low-density amorphous InGaZnO₄ (4.75 g/cm³), O atom (bonded to 3 Ga; 2.94 Å from the defect) at an O vacancy holding one H (charge +1; as H on metal; the missing O was bonded to 1 Ga and 2 Zn; nearest metals Ga at 1.8 Å, Zn at 2.1 Å, Zn at 2.8 Å, In at 3.1 Å and Ga at 3.7 Å); r²SCAN (remark: not checked against measurements; a learned potential made the glass; without the cell's charged background, about 0.2 eV higher per unit of positive charge; with the core hole its sign may differ); O 1s binding energy shift in the initial-state approximation, relative to the O mean in the pristine film: 0.54 eV; initial-state chemical shift of the O 1s XPS binding energy from the same atom's defect-free value: 0.21 eV